Simulation summary

Within DFT-r2SCAN, a random alloy of Nb0.238Mo0.762Si2 (P6222) is found to have a V/N of 14 Å^3/atom.
An aluminum vacancy in CuZn2AlSe4 (I-42m) (under the most favorable growth conditions for the defect) was studied in r2SCAN with HSE06 band edges (remark: further charges may be stable), where its energy of formation for net charge +3 with the electron chemical potential at the VBM equals 2.30 eV, its energy of formation for net charge +2 with the electron chemical potential at the VBM equals 2.12 eV, its energy of formation for net charge +1 with the electron chemical potential at the VBM equals 2.47 eV, its energy of formation for net charge 0 with the electron chemical potential at the VBM equals 2.10 eV, its energy of formation for net charge -2 with the electron chemical potential at the VBM equals 3.71 eV and its energy of formation for net charge -3 with the electron chemical potential at the VBM equals 5.41 eV.